{"compound": "α-cristobalite SiO2(101) with 4.9 single Si-OH groups per nm²", "system": "reaction O-H* + RuCpEt(CO)2 → O-Ru(C5H5)(CO)2* + C2H6 (first ligand exchange), surface cell area 1.63 nm²", "method": "rev-vdW-DF2//r2SCAN+rVV10", "remark": "not checked against measurements", "adsorption energy before reaction (negative if bound) [eV]": -0.61, "E_rxn (separated products vs. separated reactants) [eV]": -0.61, "reaction energy ΔE, separated reactants → separated products, at the most favorable site found [eV]": -0.67, "reaction energy from separated reactants to adsorbed products, before desorption [eV]": -0.79, "ΔE_des of the gaseous product [eV]": 0.18}
{"compound": "Si(100)(2×1)-Cl, one Cl atop each dimer atom", "system": "etch step Cl2(g) → Cl (held as an anion, near the surface but with no covalent bond to it) + Cl (on the site's own Si and its neighbour Si), with the surface's Si-Si (the named bond) parted (the first reaction of Cl2 near the Si-Si dimer bond of (*Ge)(*Si)(*SiCl)SiCl; Ge in place of one of the site's Si neighbours), surface unit cell of 1.18 nm²", "method": "rev-vdW-DF2//r2SCAN+rVV10", "remark": "not checked against measurements", "adsorption energy before reaction (negative if bound) [eV]": -0.16, "energy of reaction, separated reactants to product [eV]": -0.19}